Calculated properties

Compound & Space group & Case & Theory & Remark & Result \\
\hline
I⁻ + NO dissociation channel of the weakly bound gas-phase adduct NOI⁻ & - & - & ωB97M-V//ωB97X-D3(BJ) & not checked against measurements & energy of dissociation at 0 K 0.13 eV \\
interstitial oxygen in amorphous indium gallium oxide (In:Ga = 1:1) & - & at a site where it rests at charge 0 as a peroxide ion, with O bonded to Ga at 1.95 Å, and O bonded to Ga at 1.92 Å, Ga at 1.96 Å & HISS & a learned potential made the glass; not checked against measurements, and a related check on crystals missed; one site in one model & (2-/0) defect level below the bottom of the conduction band 1.33 eV; (2-/0) defect level above the top of the valence band 2.39 eV \\
gas-phase dissociative electron attachment e⁻ + HfCpMe3 → HfCpMe2⁻ + CH3 & - & - & PBE0-D3(BJ)//ωB97X-D3(BJ) & not checked against measurements & thermochemical reaction threshold ΔE(0 K) 3.03 eV \\
gas-phase dissociative electron attachment e⁻ + SeH(OEt) → SeH⁻ + OEt & - & - & B2GP-PLYP-D3(BJ)//ωB97X-D3(BJ) & not checked against measurements; a structure keeps a stray imaginary mode & thermochemical reaction threshold ΔE(0 K) 0.07 eV \\
the gas-phase reaction Mn(MeCp)(CO)3 → Mn(MeCp)(CO)2 + CO & - & - & CCSD(T)//PBE0-D3(BJ) & a ground state's spin is unsure & bond dissociation enthalpy, ΔH_298 228.8 kJ/mol \\
amorphous SiOCN with 11 at.% H (Si40O40N18C10H14 model) & - & reaction Si-O + H2O → Si-OH + H-O of one molecule with one Si-O bond, site selected for a low-energy activated complex, Si–O distance 1.68 Å, first shell of 2 O and 2 C for the attacked Si and 2 Si for the leaving O, Si–O–Si = 133° & PBE0-D3(BJ) on r2SCAN+rVV10 geometries & the glass is a bond-switching model & theoretical Eg(Γ) before the molecule arrives 6.67 eV; theoretical HOMO–LUMO gap of the reactant-complex cell at Γ 6.68 eV \\
nickel monosilicide & Pnma & W diffusion by exchange with a vacancy, Ni-substitutional, in a pair with V_Ni, axes chosen so that c > a > b & RPBE on r2SCAN geometries & not checked against measurements & solute–vacancy binding enthalpy at 0 K (positive when the pair is bound) 0.06 eV \\
indium gallium zinc oxide & P2/m & substitutional Pt on the Ga site, no cation disorder, net spin moment per supercell 1 μB in charge state +2 and 0 μB in charge state +1 & HISS & such values missed their lab check & emission linewidth at 0 K for electron capture by the +2 charge state 0.50 eV \\
amorphous In-Ga oxide (In:Ga = 2:1) & - & Ga atom (neighbours O at 1.83, 1.83, 1.85 and 1.89 Å; nearest metal Ga at 3.06 Å; 2.13 Å from the defect) at an O vacancy (charge +2; the missing O was bonded to 3 In and 1 Ga; nearest metals In at 2.1 Å, Ga at 2.1 Å, In at 2.4 Å, In at 2.7 Å and Ga at 3.1 Å) & HSE06 ΔSCF on r2SCAN geometries & not checked against measurements; a learned potential made the glass; without the cell's charged background, about 0.2 eV higher per unit of positive charge & Ga 2p core-level binding energy shift relative to the Ga average in the defect-free film 0.54 eV \\
amorphous In-Ga-Zn oxide (In:Ga:Zn = 5:1:3) & - & O atom (neighbours Ga at 1.84 Å (which has 3 O), Zn at 2.03 Å (4 O), Zn at 2.11 Å (4 O), In at 2.32 Å (5 O); 2.86 Å from the defect) at an O vacancy (charge +1; the missing O was bonded to 2 In, 1 Ga and 1 Zn; nearest metals Ga at 2.1 Å, In at 2.2 Å, In at 2.5 Å, Zn at 2.5 Å and In at 3.5 Å) & HSE06 on r2SCAN geometries & a learned potential made the glass; the structure isn't a minimum in HSE06; it may ionize in a larger cell; this form is never the stable one in HSE06 & s contribution to the local spin moment in the PAW sphere 0.008 electrons; p component of the local spin magnetization in the PAW sphere 0.050 electrons \\
clean Si(001)-2x1 with its in-plane lattice constant changed by +1.5% & - & reaction Sn (second layer) + Si (top layer) → Sn (top layer) + Si (second layer) (direct exchange between the top two layers; the two bonded atoms swap places directly, with no adatom or vacancy to help), surface cell area 2.44 nm² & transition-state theory on rev-vdW-DF2//r2SCAN+rVV10 & not checked against measurements; a bare dimer is flat rather than buckled in some state; on this stretched face a flat dimer may be lower & log10 k (k in s⁻¹) at 400 °C 5.9; log10 k (k in s⁻¹) at 600 °C 7.6; log10 k (k in s⁻¹) at 800 °C 8.6; log10 k (k in s⁻¹) at 1000 °C 9.4 \\
Mo & Im-3m & Ga on Mo's site at the top of the slip by 1/2[1-11] on (110) & r²SCAN & - & Bader charge on Ga at the site closest to the fault plane -0.27 e; nearest-neighbor distance of Ga on the site nearest the fault plane 2.712 Å; Bader charge of Ga far from the fault -0.22 e; Ga nearest-neighbour distance far from the fault plane 2.76 Å; relaxation volume Ω_rel in the bulk-like region distant from the fault -1.3 Å3 \\